DFT results

| Crystal | Space group | Case | Functional | Work function [eV] |
|---|---|---|---|---|
| Ti3Ni | Cmcm, No. 63 | (001) facet, 4.1-Å-thick slab | r²SCAN | 3.9 |